## SnIn4S7 in P-3m1
rVV10 results
energy of formation: -0.63 eV/atom

## rhombohedral CoCrO₃ in R3̄
GGA-PBEsol results
energy of formation: -1.53 eV/atom

## Mo2Ru2CN in Pm
GGA-PBEsol results
energy of formation: 0.02 eV/atom

## Ru2Si3 in P-3m1
GGA-PBEsol results
energy of formation: -0.46 eV/atom